According to WC, Ag1 Br4 Cs3 in No. 221 (remark: doubtful: it includes the strain energy of another functional's geometry) has a mixing enthalpy with respect to Fm-3m AgBr and Fm-3m CsBr of 185.5 meV/atom.